[GGA-PBEsol] Cu2PbBaTe4 [Imma] (remark: doubtful: the cell and its end members may not have kept one structure): mixing energy relative to BaCuTe2 and PbCuTe2 in the P4/nmm structure = -6.130 meV/atom